First-principles data

Within HSE03, VAu<sub>4</sub> in #139 (biaxial ε<sub>∥</sub> = -3%, (001) plane) (remark: doubtful) is found to have a strain energy of 12.64 meV/atom.
HfZrTiS6 in P312 (on the lattice of HfZrTiSe6) was studied in r²SCAN+D3(BJ), where its average nearest-neighbor distance equals 2.499 Å and its average S-site bond length (3 nearest neighbors) equals 2.542 Å.
Within DFT-PBEsol, BaAg<sub>2</sub>SiSeS<sub>3</sub> in #8 is found to have an orientationally averaged effective hole mass (harmonic average) of 0.455 m_0, a max. Γ phonon freq. (computed cell) of 507.7 1/cm and a mixing enthalpy with respect to I-42m BaAg<sub>2</sub>SiSe<sub>4</sub> and I-42m BaAg<sub>2</sub>SiS<sub>4</sub> of 4.042 meV/atom.
Within sX-LDA, Mg<sub>3</sub>Zn<sub>4</sub>S<sub>5</sub>Se<sub>2</sub> in #160 (shear strain of +3.6% between the [0001] and [11-20] directions) is found to have a calculated smallest direct gap of 2.562 eV.
Within DFT-HSE06, RbKBaSrI6 in R3 is found to have a calculated smallest direct gap of 5.053 eV.
Mg<sub>2</sub>CdZn<sub>2</sub>O<sub>5</sub> in #166 (uniaxial strain ∥ [1-100]: -0.75%) was studied in DFT-r2SCAN, where its calculated smallest direct gap equals 2.080 eV.
Within DFT-r2SCAN, TaNbSn in I4mm is found to have an electronic DOS in a window of about ±0.2 eV centered on the Fermi energy of 0.414 states/eV per atom, a ⟨v<sub>F</sub>⟩ of 4.931 10⁵ m/s, an unscreened plasma energy averaged over polarisation directions of 4.082 eV, an unscreened plasma energy in the basal plane of 3.905 eV, a ħω_p,c of 4.415 eV and a product of resistivity and electron mean free path, averaged over directions of 17.93 10⁻¹⁶ Ω m².
Within DFT-PBEsol, BeZnPbTe<sub>3</sub> in #9 is found to have a calculated smallest direct gap of 1.412 eV.
Within DFT-r2SCAN, Be2SSe in I-42d (at 8 GPa) is found to have a volumetric strain of -7.532 %.
Within DFT-HSE06, ZrNiSn (zirconium nickel tin) in #186 (constrained to the ZrPdSn lattice) is found to have an electronic DOS in a window of about ±0.2 eV centered on the Fermi energy of 0.163 states/eV per atom.
MgCu<sub>2</sub>Se<sub>2</sub> in #166 was studied in DFT-PBEsol (remark: doubtful: the gap is so narrow that the bands may be inverted), where its electron effective mass equals 0.03 m_0.
CuSiS<sub>3</sub> in #12 was studied in rev-vdW-DF2, where its magnetic moment equals 0.07 μ_B/atom.
RuNO<sub>2</sub>F<sub>6</sub> in #65 (at 1.5 GPa) was studied in r²SCAN+D3(BJ), where its cell volume per atom equals 12.1 A^3/atom.
Within HSE12s, A15 V<sub>3</sub>Ge (uniaxial strain ∥ [001]: -1%) is found to have a lowest q = 0 optical phonon frequency ν<sub>opt</sub> (minus sign if imaginary) of 110.5 1/cm.
Cd<sub>2</sub>In<sub>2</sub>O<sub>5</sub> in #160 was studied in DFT-PBEsol (remark: without LO-TO splitting), where its highest Γ-point phonon frequency equals 582 1/cm.
Within DFT-PBEsol, YRhInAl<sub>4</sub> in #123 is found to have a bulk modulus B<sub>0</sub> of 98 GPa.
Within MACE-MPA-0 (machine-learned potential), Cs2AgCuTe2 in Amm2 is found to have a max. Γ phonon freq. (computed cell) of 170.3 1/cm.
Cs2TiSe3 in Cmcm (+2% biaxial strain in the (010) plane, other dimensions held) was studied in DFT-HSE06, where its calculated smallest direct gap equals 2.027 eV, its strain energy equals 4.235 meV/atom and its ⟨σ<sub>∥</sub>⟩ (tension positive) equals 0.910 GPa.
Within DFT-r2SCAN, Rb<sub>2</sub>NiF<sub>6</sub> (rubidium hexafluoronickelate(IV)) in #225 (remark: without LO-TO splitting) is found to have a highest Γ-point phonon frequency of 648 1/cm.
Within DFT-r2SCAN, Ca<sub>2</sub>NBr (calcium nitride bromide) in #160 is found to have an electron effective mass of 0.89 m_0.
Within DFT-r2SCAN, GaAl<sub>4</sub>Sb<sub>2</sub>N<sub>3</sub> in #5 is found to have a calculated band gap of 0.00 eV.
Within DFT-r2SCAN, Rb<sub>2</sub>Au<sub>6</sub>Se<sub>3</sub>S in #8 is found to have a cell volume per atom of 29.3 A^3/atom.
Within DFT-HSE06, Sc<sub>6</sub>Ga<sub>2</sub>N in #225 is found to have an electronic DOS in a window of about ±0.2 eV centered on the Fermi energy of 0.773 states/eV per atom.
Au2SbTe in Amm2 was studied in LDA+SOC, where its calculated band gap equals 0.00 eV.